Computed values

crystal & system & method & remark & result \\
\hline
Pca2₁ Hf0.5Zr0.5O2 with 3.12% Ba on cation sites, compensated by vacancies on 1.56% of O sites & lattice-matched to the polar phase's (111) plane under -1% biaxial strain, own minimum-energy orientation, cation disorder from a single Zr16Hf15BaO63 SQS & r2SCAN+rVV10 & - & Ba effective coordination number 7.0; mean interatomic distance from Ba to its bonded neighbors 2.588 Å; Hf effective coordination number 6.7; mean interatomic distance from Hf to its bonded neighbors 2.122 Å; Zr effective coordination number 6.6; mean interatomic distance from Zr to its bonded neighbors 2.137 Å \\
(111)-stacked superlattice of SrO and BaO, both in the sodium chloride structure & sublayers of 3 and 1 cation planes, respectively, stress-free R-3m structure & r2SCAN+rVV10 & not checked against measurements & effective coordination number (ECoN) of Ba 6; greatest distance of any Ba atom from its ideal site 0.00 Å; greatest distance of any O atom from its ideal site 0.15 Å \\